Calculated properties

According to SevenNet-l3i5 (machine-learned potential), MoCoRhCu (I-4m2) has a shear modulus (Hill average) of 54.29 GPa, a Young's modulus (Hill average) of 150.4 GPa, an energy of mixing from MoRh2Cu and MoCo2Cu in the I4/mmm structure of 18.57 meV/atom, a Poisson's ratio (Hill average) of 0.385, a longitudinal speed of sound in a polycrystal of 5.306 km/s and a transverse speed of sound in a polycrystal of 2.294 km/s.